Calculated properties

LAK run on Mo1 S8 V1 W2 (Pmm2) finished: density of states within about 0.4 eV of the Fermi level = 0.223 states/eV per atom
PET-OMAD-S (machine-learned potential) run on Cd2 S1 Se1 (P4/mmm) finished: volume = 21 Å³/atom
vdW-DF2 run on Ba1 Ca1 O6 Pb1 W1 (I-4) finished: formation energy = -2.8 eV/atom
PBE run on rhombohedral BiAlO3 (R3c), (11-20) slab, 5.4-Å-thick slab finished: ionization potential = 5.1 eV
PBEsol run on Mn3Sn (P63/mmc) finished: lattice constant a = 5.367 Å, lattice constant c = 4.248 Å
PBEsol run on Co2 Ni1 Si6 (P-3m1), (10-10) slab, 13.1-Å-thick slab finished: work function = 4.9 eV
PBEsol run on Cs2PbGeIBr5 (I4mm) finished: formation energy = -1.3 eV/atom
MACE-MPA-0 (machine-learned potential) run on half-Heusler HfNiSi finished: volume = 16 Å³/atom